{"formula": "tetragonal Cu5AgNi", "sg": "#107", "case": "(100) surface, d_slab = 3.9 Å", "xc": "DFT-PBEsol", "net magnetization [Bohr magnetons per atom]": 0.1}
{"formula": "orthorhombic Ga6Mn5", "sg": "#71", "case": "(010) surface, d_slab = 9.2 Å", "xc": "DFT (r2SCAN)", "net magnetization [Bohr magnetons per atom]": 1.6}
{"formula": "orthorhombic CoTeO3 (cobalt tellurite)", "sg": "#62", "case": "(100) surface, d_slab = 12.0 Å", "xc": "DFT (r2SCAN)", "remark": "not the ground state", "net magnetization [Bohr magnetons per atom]": 0.6}
{"formula": "rhombohedral Ni2RhBa2", "sg": "#166", "case": "(10-10) surface, d_slab = 3.7 Å", "xc": "PBEsol+SOC", "remark": "doubtful: a label or description may not fit the structure that was computed", "net magnetization [Bohr magnetons per atom]": 0.1}
{"formula": "tetragonal Cu3FeZr4", "sg": "#123", "xc": "HSE03", "net magnetization [Bohr magnetons per atom]": 0.3}
{"formula": "orthorhombic SnMnCs2Te4", "sg": "#70", "case": "(001) surface, d_slab = 19.0 Å", "xc": "hybrid DFT (HSE06)", "net magnetization [Bohr magnetons per atom]": 0.6}
{"formula": "monoclinic VHfS2Se2", "sg": "#6", "xc": "rVV10", "net magnetization [Bohr magnetons per atom]": 0.2}
{"formula": "monoclinic NpSe3", "sg": "#11", "xc": "PBEsol+D4", "net magnetization [Bohr magnetons per atom]": 0.8}
{"formula": "rhombohedral CuAg2Co2", "sg": "#160", "case": "(11-20) surface, d_slab = 8.0 Å", "xc": "vdW-DF-C09", "net magnetization [Bohr magnetons per atom]": 0.7}
{"formula": "tetragonal NiCo2Rh", "sg": "#99", "case": "(110) surface, d_slab = 3.6 Å", "xc": "DFT (r2SCAN)", "net magnetization [Bohr magnetons per atom]": 1.6}
{"formula": "orthorhombic NiPt5Fe6", "sg": "#71", "case": "(001) surface, d_slab = 5.6 Å", "xc": "DFT (r2SCAN)", "net magnetization [Bohr magnetons per atom]": 1.9}
{"formula": "Mg2VBr6", "sg": "C2/m", "case": "sheet, 1 layer", "xc": "DFT (LDA)", "net magnetization [Bohr magnetons per atom]": 0.3}